First-principles data

When an isolated slab with 8 metal-atom layers built from bulk ferroelectric Pca21 HfO₂ in the (011) orientation (polar axis ∥ c, H₂O adsorbed on both sides (1 per side per 37 Å² cell), the positive side losing 1 H⁺ per cell to the negative side) is calculated with r2SCAN+rVV10 (remark: the same calculation in HSE06 missed its lab check; sensitive to the arrangement of H; the k-mesh can miss a band edge), the E_vac − E_VBM(bulk) at the positive polar surface is 7.49 eV and the IP (bulk VBM, P⁻ surface) is 7.14 eV. We ran HSE06 on r2SCAN+rVV10 geometries on an unsupported 6-cation-layer ZrO₂ (100) slab cleaved from the monoclinic P21/c phase (1 H₂O adsorbed on each surface per 28 Å² cell) (remark: not checked against measurements; sensitive to the arrangement of H; the k-mesh can miss a band edge) and found that its two-surface average ionization energy (IE) is 7.71 eV, its EA (average of both surfaces) is 2.35 eV and its theoretical bandgap energy (counting any surface states) is 5.36 eV. When a slab model of the antipolar orthorhombic Pbca Hf₀.₅Zr₀.₅O₂ (010) surface (free-standing, 6 cation layers) (indexing cell: 10.0 × 5.2 × 5.1 Å, cation order: alternating Hf/Zr planes, adsorbates: none) is calculated with r2SCAN+rVV10 (remark: not checked against measurements; the k-mesh can miss a band edge), the ionization energy of the surface with the higher vacuum level is 8.31 eV, the ionisation energy on the lower-vacuum-level side is 7.41 eV, the electron affinity (E_vac − EC), higher-E_vac face is 4.79 eV, the electron affinity (EA) on the lower-vacuum-level side is 3.89 eV and the theoretical bandgap energy (counting any surface states) is 3.53 eV.